First-principles data

We ran DFT-HSE06 on a Zn atom occupying a Cu lattice site in AgCuLaY in P4mm (1 of 8 replaced) (remark: doubtful: it includes the strain energy of another functional's geometry) and found that its substitution energy E_sub is -0.3 eV.
When Bi substituting for Sn (site 3 of 6) in SiSn in Pm (1 in 12) is calculated with MACE-MPA-0 (machine-learned potential), the substitution energy E_sub is 0.5 eV.
We ran DFT-HSE06 on a S atom occupying a P lattice site in Al₂Ga₄N₅P in Cm (1 of 6 replaced) (remark: doubtful: it includes the strain energy of another functional's geometry) and found that its substitution energy E_sub is -0.1 eV.
We ran DFT-HSE06 on a Cd atom occupying a Nb lattice site in Nb₃Te₄ in P6₃/m (1 of 18 replaced) (remark: doubtful: it includes the strain energy of another functional's geometry) and found that its substitution energy E_sub is 1.8 eV.
We ran DFT-r2SCAN on a Ba atom occupying a Ra lattice site in HfO₆RaSnSr in F-43m (1 of 4 replaced) and found that its substitution energy E_sub is -0.6 eV.
We ran PET-OMAD-S (machine-learned potential) on a Br atom occupying a Te lattice site (site 1 of 3) in a sheet of Pt₄S₂Se₃Te₃ (1 of 6 replaced) (remark: doubtful: it includes the strain energy of another functional's geometry) and found that its substitution energy E_sub is 0.3 eV.
When Ti substituting for Ta in Ta3Al2C in P4132 (1 in 12) is calculated with DFT-HSE06 (remark: doubtful: it includes the strain energy of another functional's geometry), the substitution energy E_sub is -0.4 eV.
When S substituting for O in LaCuO3 in R-3c (1 in 24) is calculated with r2SCAN+D3(BJ)-ATM, the substitution energy E_sub is 3.3 eV.
When a Se atom occupying an I lattice site (site 3 of 4) in ClHgI₂ in P1 (1 of 16 replaced) is calculated with r2SCAN+D3(BJ), the substitution energy E_sub is 1.4 eV.
We ran r2SCAN+D3(BJ) on Al substituting for In in Bi2Te3-type In2Te3 in R-3m (1 in 14) (remark: doubtful: it includes the strain energy of another functional's geometry) and found that its substitution energy E_sub is -0.1 eV.
When As substituting for N (next to 2 Al and 2 Ga) in Ga2Al2NP3 in Pm (1 in 4) is calculated with DFT-HSE06 (remark: doubtful: it includes the strain energy of another functional's geometry), the substitution energy E_sub is -0.4 eV.
When a Co atom occupying a Mg lattice site in cubic magnesium germanide (1 of 32 replaced) is calculated with N12 (remark: doubtful: it includes the strain energy of another functional's geometry), the substitution energy E_sub is 1.3 eV.
We ran DFT-HSE06 on Al substituting for Zn in Cd3ZnSSe3 in Amm2 (1 in 4) (remark: doubtful: it includes the strain energy of another functional's geometry) and found that its substitution energy E_sub is 0.8 eV.
When an Ir atom occupying a Ta lattice site in alpha-tantalum hemicarbide (1 of 18 replaced) is calculated with DFT-PBEsol, the substitution energy E_sub is 1.7 eV.
We ran DFT-r2SCAN on an Y atom occupying a Sr lattice site (6-fold site) in MoO₅Sr₂ in C2/m (1 of 8 replaced) and found that its substitution energy E_sub is -1.0 eV.
We ran DFT-PBEsol on S substituting for O (next to 1 Cr, 2 Ni and 1 Zn) in ZnCrNiO4 in Imma (1 in 16) and found that its substitution energy E_sub is 2.4 eV.
We ran DFT (LDA) on Al substituting for Ge in α-ThSi2-type LaGe2 in I41/amd (1 in 20) (remark: doubtful: it includes the strain energy of another functional's geometry) and found that its substitution energy E_sub is 0.0 eV.
When a Br atom occupying a Se lattice site (site 4 of 4) in GaInSe₂ in P3m1 (1 of 16 replaced) is calculated with rev-vdW-DF2, the substitution energy E_sub is 0.3 eV.
When a Ge atom occupying a Ga lattice site (site 2 of 2) in Ga₃In₄Sb₇ in I-4m2 (1 of 6 replaced) is calculated with DFT-HSE06 (remark: doubtful: it includes the strain energy of another functional's geometry), the substitution energy E_sub is 1.2 eV.
We ran PET-OMat-S+D3(BJ) (machine-learned potential) on Sr substituting for Cd in zinc-blende CdTe in F-43m (1 in 16) and found that its substitution energy E_sub is -1.8 eV.
We ran r2SCAN+SOC on an In atom occupying a Cd lattice site in CdCu₂O₄ in I4₁/a (1 of 4 replaced) and found that its substitution energy E_sub is -1.6 eV.
We ran DFT-PBEsol on a K atom occupying a La lattice site (next to 12 Ge) in Ge₃IrLa₂ in P6/mmm (1 of 8 replaced) and found that its substitution energy E_sub is 2.7 eV.
When Ge substituting for Se in chalcopyrite AgAlSe2 in I-42d (1 in 16) is calculated with SevenNet-l3i5 (machine-learned potential), the substitution energy E_sub is 2.3 eV.
When Fe substituting for Pt (site 1 of 2) in VPt3S8 in P-3m1 (1 in 9) is calculated with DFT-HSE06 (remark: doubtful: it includes the strain energy of another functional's geometry), the substitution energy E_sub is 1.2 eV.